Calculated properties

According to DFT (r2SCAN), TaNiRh [C2] (remark: doubtful: the cell and its end members may not have kept one structure) has a formation energy referenced to the Immm phases of TaRh₂ and TaNi₂ of -45.64 meV/atom.

According to hybrid DFT (HSE06), Ta₂Ni₃Rh [Amm2] (remark: doubtful: the cell and its end members may not have kept one structure) has a formation energy referenced to the Immm phases of TaRh₂ and TaNi₂ of -25.66 meV/atom.